DFT results

Crystal & Space group & Method & Theoretical energy gap [eV] \\
\hline
CsRbPtCd & F-43m & HSE06 & 0.00 \\